First-principles data

Calculations on wurtzite CdS (P63mc) with I on 6.25% of the S sites (1.2×10²¹ cm⁻³) (periodic array of neutral dopants, at the undoped r2SCAN+rVV10 lattice, no spin-orbit coupling) with TASK on r²SCAN geometries (remark: not checked against measurements) yield a calculated bandgap of the undoped material of 2.784 eV. Calculations on one H2 molecule in amorphous phase of MgAl2O4 (at one cell's bottleneck, in a ring of 4 Al, 1 Mg and 5 O atoms, centred 1.55 Å from the nearest atom of the undisturbed glass, closest contact H to O 1.89 Å) with transition-state theory on r²SCAN+rVV10 (remark: not checked against measurements; a learned potential made the glass; uncertain by an order of magnitude or more; a real film may be far more permeable) yield a decadic logarithm of the gas permeability coefficient in mol·m⁻¹·s⁻¹·Pa⁻¹ for that cell at infinite dilution and 25 °C of -46.7, a decadic logarithm of the gas permeability coefficient in mol·m⁻¹·s⁻¹·Pa⁻¹ for that cell at infinite dilution and 200 °C of -34.5 and a decadic logarithm of the gas permeability coefficient in mol·m⁻¹·s⁻¹·Pa⁻¹ for that cell at infinite dilution and 400 °C of -28.2.